Simulation summary

B8 Ga2 Sn2 Ti7 (Pmn2_1, No. 31), (0 1 0) facet / r²SCAN / work function: 4.53 eV